Computed values

Calculations on As4BeMgSn2 (#82) with HSE12s yield a calculated energy gap of 1.3 eV.

Calculations on InSnF5 (Immm) (-0.75% biaxial strain in the (001) plane) with HSE06 yield a calculated energy gap of 3.0 eV.

With CAM-B3LYP, we obtain for BrCl3KNa2Tl (#6) ((001)-plane biaxial strain: +3%) a calculated energy gap of 7.3 eV.

With SCAN, we obtain for HfVSi2O7 (C2) (at 1.5 GPa) a calculated energy gap of 1.9 eV.